Computed values

At the revPBE level, the neutral oxygen vacancy (next to 2 Al and 1 Ga) in beta-GaAlO$_{3}$ (space group C2/m) (30-atom host supercell, chemical potentials taken from the elemental phases) (remark: doubtful: it includes the strain energy of another functional's geometry) shows an E$_{f}$ of 5.39 eV.
At the PBEsol level, a Ni$_{2}$GeSi(001) slab (space group P2$_{1}$) (film thickness 4.6 Å) shows an average nearest-neighbor distance of 2.329 Å, a film thickness (nucleus to nucleus) of 3.213 Å and a smallest interatomic separation of 2.269 Å.
At the PBE+D3(BJ) level, TiSSe (space group P3m1) shows a cell volume per atom of 19.3 Å³/atom.
According to PBE, a SiGe(100) slab (space group Pmma) (film thickness: 11.9 Å, termination: H) has an E$_{vac}$ − E$_{CBM}$ of 3.51 eV.